Simulation summary

amorphous InGaZnO4, O atom (bonded to 1 In and 2 Zn; 2.67 Å from the defect) at an O vacancy (charge +2; the missing O was bonded to 1 In, 1 Ga and 1 Zn; nearest metals Ga at 2.1 Å, Zn at 2.1 Å, In at 2.5 Å, Ga at 3.0 Å and Zn at 3.4 Å); r²SCAN (remark: such values missed their lab check; a learned potential made the glass); ¹⁷O quadrupolar coupling constant C_Q 5.08 MHz; asymmetry parameter of the nuclear quadrupole interaction 0.64